Q: What does vdW-DF-cx give for Zr$_{2}$P$_{2}$O in C2/m, monoclinic (-2% (100) biaxial strain) (remark: doubtful: the result may owe much to the strain of another method's geometry)?
A: The density of states within about 0.2 eV of the Fermi level is 0.173 states/eV per atom.

Q: What does BEEF-vdW give for Mo$_{3}$Ir in Pm-3n, cubic?
A: The density of states within about 0.2 eV of the Fermi level is 1.193 states/eV per atom.

Task: estimate the LDA (VWN) result for BaLa$_{2}$Cu in P4mm, tetragonal.
Answer: density of states within about 0.2 eV of the Fermi level 1.330 states/eV per atom and mean Fermi velocity 2.749 10⁵ m/s

Task: estimate the GGA-PBEsol result for ScPd$_{2}$Zn$_{2}$ in P-3m1, trigonal.
Answer: density of states within about 0.2 eV of the Fermi level 0.503 states/eV per atom, Drude plasma energy (mean over directions) 5.252 eV, Drude plasma energy (in the basal plane) 5.252 eV, Drude plasma energy (along c) 5.252 eV, resistivity times mean free path, ρλ (mean over directions) 11.31 10⁻¹⁶ Ω m² and resistivity times mean free path, ρλ (in the basal plane) 11.46 10⁻¹⁶ Ω m²

Q: What does GGA-PBEsol give for ScBiS in P4/nmm, tetragonal?
A: The density of states within about 0.2 eV of the Fermi level is 0.133 states/eV per atom.

Task: estimate the WC result for cubic niobium-three-tin (uniaxial strain ∥ [001]: +1.6%, transverse dimensions constant).
Answer: density of states within about 0.2 eV of the Fermi level 1.387 states/eV per atom

Task: estimate the GGA-PBEsol result for RhZn$_{2}$Ga in P6$_{3}$/mmc, hexagonal.
Answer: density of states within about 0.2 eV of the Fermi level 0.455 states/eV per atom, shear modulus (Hill average) 42.01 GPa, Young's modulus (Hill average) 114.0 GPa, elastic constant C11 214.5 GPa, elastic constant C12 128.4 GPa and elastic constant C13 87.06 GPa

Task: estimate the OFR2 result for WPt2Ni in I4/mmm (on the lattice of WRu2Ni).
Answer: density of states within about 0.2 eV of the Fermi level 0.625 states/eV per atom, mean Fermi velocity 3.657 10⁵ m/s and largest spin moment on one atom 0.000 μB